First-principles data

Within DFT-LDA, SnGeO2 (P4/nmm) is found to have a volume per atom of 14.9 A^3/atom.
Within vdW-DF, Sr2ScTaO6 (Amm2) (applied [001]–[100] shear of +5.4%) (remark: doubtful: the cell may not be fully relaxed) is found to have an average electron effective mass of 0.45 m₀.
Pb5S2Se2Te (R-3m) was studied in PET-OMat-S (machine-learned potential), where its stiffness matrix element C44 equals 36.77 GPa.
Tl3ClBr2 (P-6m2) was studied in rSCAN (remark: doubtful: it includes the strain energy of another functional's geometry), where its formation energy from the elements equals -1.06 eV atom⁻¹.